First-principles data

| crystal | system | functional | remark | adsorption energy (negative if bound) [eV] |
|---|---|---|---|---|
| BH3 adsorbate on the (101) surface of α-cristobalite SiO2 bearing 2.4 Me3SiO– and 2.4 OH groups per nm² | coverage 0.61 per nm², intact | r2SCAN+rVV10 | not checked against measurements; distant slab atoms move, so it may depend on the cell's size; one of several forms of this termination; counts from the monomer, though the vapour can be largely dimers; at best metastable, as a reacted form is lower in r2SCAN+rVV10 | -0.82 |